DFT results

crystal; symmetry; method; remark; static permittivity
InGaSSe₂; No. 9; r2SCAN+D3(BJ); -; 10.9
Sr₆SeSTe₄; No. 12; GGA-PBEsol; -; 11.9
Ba₂MgS₂I₂; No. 139; r²SCAN; -; 11.8
Cd₂Mg₂SSe₃; No. 156; LDA; doubtful; 8.6